Computed values

## L12 PtPd3
HSE06 hybrid DFT results
V/N: 14.9 Å^3/atom

## Ca3SbBrCl2 (P4/mmm)
vdW-DF2 results
V/N: 32.6 Å^3/atom

## CaRhAg (Imma)
MACE-MPA-0 (machine-learned potential) results
V/N: 20.1 Å^3/atom

## CuBS2 (I-42d), +0.5% uniaxial strain along [110]
vdW-DF results
V/N: 15.4 Å^3/atom

## W4Ru (I4/mmm)
BEEF-vdW results
V/N: 15.9 Å^3/atom

## Co4P4SeS3 (R3), +1.2% biaxial strain in the (10-10) plane
r2SCAN meta-GGA results
V/N: 13.8 Å^3/atom

## TaNbRh4Al6 (I4/mmm)
DFT (PBEsol) results
V/N: 14.2 Å^3/atom

## In2Al2N3As (Cmm2), at 1.5 gigapascals
r2SCAN meta-GGA results
V/N: 15.2 Å^3/atom

## NbTaMo4 (Cmm2)
r2SCAN meta-GGA results
V/N: 16.3 Å^3/atom

## ZrTaSi (I4/mmm)
r²SCAN+D3(BJ) results
V/N: 17.9 Å^3/atom

## PtPd2Cu (Cmmm)
HISS results
V/N: 14.2 Å^3/atom

## BaSrW2O8 (I-4)
DFT-LDA results
V/N: 14.8 Å^3/atom